Simulation summary

Σ = 3 (22-1)/(001) asymmetrical tilt boundary about [1-10] in silicon with the diamond cubic structure
functional: DFT (PBEsol)
remark: not checked against measurements
GB energy: 0.514 J m⁻²

gas-phase dissociative ionization e⁻ + ReO2(OMe) → ReO2 + OCH3⁺ (rearranged) + 2 e⁻
functional: ωB97M-V//ωB97X-D3(BJ)
remark: not checked against measurements
minimum energy thermochemically required for the reaction at 0 K: 11.99 eV

Pca2₁ Hf0.5Zr0.5O2 with Gd on 6.25% and Ta on 6.25% of the cation sites, no applied stress, Hf14Zr14Gd2Ta2O64 quasirandom supercell (one configuration), homogeneous reversal via polar-spacer layer interchange
functional: r2SCAN+rVV10
remark: not checked against measurements
relative energy of the reversed state (initial state = 0, dopants not redistributed): -2.9 meV per formula unit
Ps = ΔP/2 along the c axis: 53.4 μC cm⁻²

additional O atom in a-W4N, in one cell, at the highest saddle of the easiest endless path, with nearby atoms W 1.93, W 1.95, W 2.16, W 2.19 Å away, without zero-point energy
functional: RPBE on rescaled r2SCAN geometries
remark: not checked against measurements; for H in metallic glasses such barriers are mostly above the measured ones; a learned potential made the glass
permeation activation energy (per atom, referenced to gas-phase triplet O2): -0.06 eV
diffusion activation energy: 1.82 eV

the aqueous reaction CH3C(O)OOH + SiH2(OH)(SiH3) → CH3COOH + SiH2(OH)(OSiH3), undissociated molecules at 1 mol/L in pure water, no explicit solvent
functional: PBE0-D3(BJ)/SMD//B3LYP-D4
remark: checked against only a few measurements
ΔG at 25 °C: -511.4 kJ/mol

gaseous GaH3⁻, doublet, anion of: gallium trihydride
functional: ωB97X-D3(BJ)
ω_harm (mode 1 of 6, numbered by increasing wavenumber): 560 1/cm
ω_harm (mode 2 of 6, numbered by increasing wavenumber): 750 1/cm
ω_harm (mode 3 of 6, numbered by increasing wavenumber): 750 1/cm
ω_harm (mode 4 of 6, numbered by increasing wavenumber): 1739 1/cm
ω_harm (mode 5 of 6, numbered by increasing wavenumber): 1739 1/cm
ω_harm (mode 6 of 6, numbered by increasing wavenumber): 1757 1/cm

β-Si3N4(0001) with 6.0 NH2 and 6.0 NH per nm², band of the bend of NH bonded to two Si (the 3rd highest in wavenumber of 3 such; one mode per cell) at the reacting site after the step N-H* + SiMe3Cl → N-SiMe2Cl* + CH4, 1.5 nm² cell
functional: rev-vdW-DF2
remark: such values missed their lab check in r2SCAN+rVV10; the product may have lower forms
harmonic vibrational wavenumber ν̃: 917 1/cm

gaseous GeH2(OMe)2⁺, doublet, cation of: dimethoxygermane
functional: ωB97X-D3(BJ)
zero-point energy EZP: 2.657 eV

In-Ga-O in the amorphous phase (In:Ga at. ratio 3:1), O atom (bonded to 4 In; to 3 In without the defect; 2.66 Å from the defect) at an O vacancy holding two H (charge +2; as one H on metal and a hydroxyl; the missing O was bonded to 3 In; nearest metals In at 1.8 Å, In at 2.2 Å, In at 2.3 Å, In at 3.7 Å and In at 3.7 Å)
functional: LAK on r2SCAN geometries
remark: such values missed their lab check; a learned potential made the glass
nuclear quadrupole coupling constant C_Q of ¹⁷O: 1.14 MHz

gas-phase oxidative addition RhCp + SiH2Cl2 → Rh(SiH2Cl)CpCl
functional: collision theory for hard spheres 5 Å across
remark: not checked against measurements; no saddle was found, and the real rate may be far lower; needs a change of spin, so may be far slower; may be far slower at low pressure
upper bound on log10(k∞/cm³ molecule⁻¹ s⁻¹) on the triplet surface at 100 °C: -9.6
upper bound on log10(k∞/cm³ molecule⁻¹ s⁻¹) on the triplet surface at 200 °C: -9.5
upper bound on log10(k∞/cm³ molecule⁻¹ s⁻¹) on the triplet surface at 300 °C: -9.5
upper bound on log10(k∞/cm³ molecule⁻¹ s⁻¹) on the triplet surface at 400 °C: -9.4

gas-phase dissociation CH2NHMe⁻ → CH3NHCH + H⁻, parent molecule: methylaminomethyl radical
functional: ωB97M-V//ωB97X-D3(BJ)
remark: not checked against measurements; more diffuse functions might bind the anion more; the ion is at best metastable
ΔE_diss(0 K): 1.68 eV

TiO2 (rutile), film orientation: (111), imposed fraction of misfit to RuO2: 50%, space group: C2/m, axes: ideal rutile with a ≤ b
functional: DFT (PBEsol)
remark: the same calculation in r2SCAN+rVV10 missed its lab check; r2SCAN+rVV10 missed a lab check of how strain shifts anatase's soft mode; undoped rutile TiO2 comes out much too soft
soft-mode frequency along the a axis: 86 1/cm
b-axis soft-mode frequency: 86 1/cm
soft-mode frequency ωs in the c direction: 63 1/cm
fractional soft-mode contribution to ε_ion along a: 0.28
b-axis soft-mode contribution normalized to the b-axis ionic dielectric constant: 0.28
fraction of the c-axis ionic permittivity due to the soft mode: 0.61

Rh(111) with 1.0 Br per nm² on its terrace, etch step *RhBr2 + *Br → RhBr3(g) (the Rh is an adatom, and takes Br from the terrace), 0.99 nm² cell
functional: rev-vdW-DF2//r2SCAN+rVV10
remark: not checked against measurements; its electronic state is in doubt; r2SCAN+rVV10's magnetism here may be an artefact
reaction energy, final state the adsorbed product in its most stable form found: 0.24 eV

4H-carborundum (space group P63mc), (F_C–B_C) defect complex, 4H polytype, charge +1, spin 1/2, on the quasi-cubic site of C and the quasi-cubic site of C, about C1 symmetry, nucleus: Si with 2 C at 1.83 to 1.84 Å and 1 B at 1.87 Å, 3.42 Å from the atom with the most spin
functional: DD-PBE0 on HSE06 geometries
remark: this charge is never the stable one
Voronoi spin population of the atom: 0.143 electrons

gaseous AlF3(PMe3), name: trifluoro(trimethylphosphine)aluminium
functional: r2SCAN-D4//ωB97X-D3(BJ)
remark: not checked against measurements; the ion is at best metastable; a dipole-bound anion wouldn't show in this basis
electron affinity (adiabatic, anion in loosely held pieces): -0.21 eV

Sn_6 supported on bare W2N(001) with the tetragonal β-Mo2N structure, most stable structure located, not reacted with the substrate
functional: DFT (PBEsol)
remark: the same calculation in r2SCAN+rVV10 missed its lab check; the program warned about an electronic state; the surface is metastable, as it has a lower form
average energy per atom needed to remove all atoms of the cluster from the surface to vacuum as free atoms: 4.59 eV